Simulation summary

transition-state theory on ωB97M-V//r2SCAN+rVV10 gives the reaction O-H* + Mo(C6H6)2 → O-Mo(C6H6)(C6H6·H)* at a full inhibitor layer of bis(dimethylamino)dimethylsilane (bound by SiMe2(NMe2)2 + H* → SiC4H12N* + C2H7N; 2.1 per nm²) on amorphous SiO2 surface with an OH density of 4.1 nm⁻² (lateral cell area 1.45 nm², under 10 Pa of gas) (remark: not checked against measurements; a structure isn't fully relaxed; one patch of a glass that a learned potential made; the product can fall back, so it assumes a further step that takes 1 s; the slab has a lower form; with estimated vibrations) a log10 of the net rate per site in s⁻¹ at 150 °C, ignoring competing reactions of -26.1, a log10 of the net rate per site in s⁻¹ at 250 °C, ignoring competing reactions of -23.8 and a log10 of the net rate per site in s⁻¹ at 350 °C, ignoring competing reactions of -22.2.